Calculated properties

[r2SCAN+rVV10] GeAs2Te4 (space group No. 166), substitutional bismuth on the arsenic site, dopant: Bi, 7.14%: unit-cell parameter a = 4.121 Å, lattice constant c = 40.53 Å, mean dopant–neighbour distance over the 6 closest atoms = 3.107 Å, per-atom volume change ΔV/V_0 = 2.389 %
[HSEsol] Hf3TiSe8 (space group P2/m), sheet, 1 layer: calculated E_gap = 0.79 eV
[DFT-PBEsol] BaTeSe2 (space group No. 15) (remark: doubtful: the gap is so narrow that the bands may be crossed or inverted): calculated E_gap = 0.11 eV
[DFT (r2SCAN)] CsLiTlBi (space group No. 160), substitutional germanium on the bismuth site, sublattice concentration 1/8: unit-cell parameter a = 4.895 Å, lattice constant c = 21.47 Å, mean dopant–neighbour distance over the 3 closest atoms = 2.717 Å, per-atom volume change ΔV/V_0 = -1.869 %
[MS0] TiTaSi, (100)-oriented film, about 11 Å thick, orientation given in the ordered crystal's axes, with hafnium in place of the outermost titanium: density of electronic states g(E) within roughly 0.2 eV on either side of the Fermi level = 0.709 states/eV per atom
[DFT-PBEsol] La2Au3GaAl4 (space group No. 21), substitutional lutetium on the lanthanum site, sublattice concentration 1/6: density of electronic states g(E) within roughly 0.4 eV on either side of the Fermi level = 0.436 states/eV per atom
[rVV10+U] BaRuO3 (space group P63mc), Fe substituting for Ru, 25% Fe (remark: doubtful: the cells may be in different spin or electronic states, so their differences needn't come from the stated change): density of electronic states g(E) within roughly 0.4 eV on either side of the Fermi level = 0.398 states/eV per atom, spin polarisation in the vicinity of the Fermi level = -36.34 %, net spin magnetisation per cell = 5.993 μB, largest on-site spin moment = 2.351 μB
[hybrid DFT (HSE06)] Ta2WAl (space group No. 123), neutral tantalum antisite on the aluminum site, 32-atom supercell, elemental reference states (remark: doubtful: it includes the strain energy of another functional's geometry): ΔE_f = 0.54 eV